First-principles data

Within PBEsol, the (110) surface of chalcopyrite AgGaS2 in I-42d (8.0 Å film) is found to have an IP of 6.0 eV.